Computed values

We ran r2SCAN+rVV10 on Pd2RhTe6 in C2/m, #12 and found that its 5p-projected electron count per Te site in the occupied bands is 4.1 and its occupied Te 5p band center relative to the Fermi level is -3.23 eV. When Ca2N4SnZr in P2/m, #10 is calculated with r2SCAN shifted to the HSE06 gap, the calculated offset of the absorption onset above the band gap is 0.18 eV, the direct absorption edge (α = 10 μm⁻¹) is 2.88 eV, the absorption coefficient at 589 nm from direct transitions is 0.00 per μm and the ideal solar cell efficiency for a 0.5 μm thick absorber with direct absorption only is 14.7 %.